DFT results

surface-fluorinated monoclinic HfO2(-111) (F coverage: 18.3 atoms/nm²), ligand transfer F* + B(OCH3)3 → OCH3* + BF(OCH3)2, which hands OCH3 to a top Hf atom (originally bonded to 5 F and 3 O), 1.31 nm² cell by RPBE//r2SCAN+rVV10 (remark: not checked against measurements; other bonds change too; the starting site has a lower form; the surface is metastable, as it has a lower form) -> reaction energy to the adsorbed products, referenced to the separated reactants, excluding desorption 1.43 eV
wurtzite AlN [P6_3mc], complex of a Si-on-Al substitution and a vacant N site, charge -3, spin 1/2, about Cs symmetry, nucleus: Al with 3 N at 1.91 to 1.93 Å and 1 Si at 2.33 Å, 2.33 Å from the atom with the most spin, mean of 2 alike by PBEsol on HSE06 geometries -> ²⁷Al quadrupolar coupling constant -6.68 MHz, Voronoi atomic spin population ρ 0.098 electrons
corundum (Al2O3), complex of a Cl-on-O substitution and a F-on-O substitution, charge +1, spin 1/2, about C1 symmetry, nucleus: Al with 4 O at 1.77 to 2.01 Å and 1 Cl at 2.18 Å, 2.56 Å from the atom with the most spin by DFT-HSE06 (remark: this charge is never the stable one; the isotropic part lacks core polarization) -> a_iso(²⁷Al) 497 MHz, axial part b of the aluminum-27 hyperfine interaction (A∥ = A_iso + 2b) 25.1 MHz
Ti2N [P4_2/mnm], Ar interstitial migration by PBEsol on rescaled r2SCAN geometries (remark: not checked against measurements; in at least one functional the barrier is too small to resolve) -> diffusion barrier along [001] without ZPE correction 0.00 eV, energy barrier for [001] diffusion with zero-point vibrational energy from r2SCAN -0.01 eV
AlH2 adsorbed on Al-terminated D023-ZrAl3(110) by rev-vdW-DF2 -> net atoms-in-molecules (AIM) charge of the adsorbate -0.62 e, adsorption-induced work function shift Δφ for a surface area of 1.47 nm² per adsorbate 0.17 eV, highest harmonic vibrational frequency of the adsorbate 1836 cm^-1
the reaction Si3H8* → SiH3SiH2SiH2* + H* on Ni/Si-terminated NiSi(111) precovered with 1.9 Me-amd per nm², 1.54 nm² cell, Me-amd: N,N'-dimethylacetamidinate by rev-vdW-DF2 (remark: this method missed its lab check on clean surfaces' barriers; the layer rearranges into a higher form than its reference, and a lower one may exist; an adsorbed state may be short-lived; it may split as it lands; the search may have missed a lower arrangement of the layer; the saddle is mainly another motion than the bond's breaking; a reactant or product has no intact minimum) -> activation energy from the adsorbed reactant 0.31 eV
zinc-blende SiGe [F-43m], interstitial W, an ordered alloy, charge +1, spin 1/2, about C3v symmetry, nucleus: Si with 4 Ge at 2.39 to 2.41 Å, 4.6 Å from the atom with the most spin, mean of 6 alike by r2SCAN on HSE06 geometries (remark: sensitive to the k-mesh) -> Voronoi atomic spin population ρ 0.002 electrons
aqueous deprotonation reaction [Pd(C2H4NO2)(H2O)2]⁺ → [Pd(C2H4NO2)(OH)(H2O)] + H⁺, ligand, in any protonation state: glycinate by r2SCAN-D4/SMD//B3LYP-D4 with no outer waters and a literature proton hydration energy (remark: the same calculation in ωB97M-V/SMD missed its lab check; the method's mean absolute error on like measurements is 4.0 log units; a structure keeps a stray imaginary mode) -> pKa (25 °C) 4.2